We ran r2SCAN+rVV10 on a short-circuited Pd(001)/PbTiO₃(001)/Pd(001) capacitor with a tetragonal P4mm film (17 cation planes thick, ending in TiO2, fcc Pd strained to fit the film, abrupt single-domain model, at the interface that the polarization points toward) (remark: not checked against measurements) and found that its areal density of O(film)–Pd(electrode) contacts is 13.3 per nm², its shortest contact distance between film O and electrode Pd atoms is 2.29 Å, its average O(film)–Pd(electrode) bond length is 2.29 Å, its areal density of Ti(film)–Pd(electrode) contacts is 26.6 per nm², its shortest contact distance between film Ti and electrode Pd atoms is 2.79 Å and its average Ti(film)–Pd(electrode) bond length is 2.79 Å.